DFT results

Task: estimate the optB88-vdW//rev-vdW-DF2 result for CH3O/Ir(100) (in-plane cell area 1.19 nm²) (remark: a forced packing, past saturation).
Answer: integral formation energy per adsorbate at 10.9 nm⁻² coverage, vs. CH4(g), H2O(g) and H2(g) 1.31 eV